First-principles data

Within HSE06+D3(BJ), S4 Se4 V1 W3 in Imm2 is found to have a computed VBM–CBM gap of 0.00 eV.
Within SOGGA, Cs2CrClBr5 in I4mm (+1.2% biaxial strain in the (001) plane) is found to have a computed VBM–CBM gap of 0.00 eV.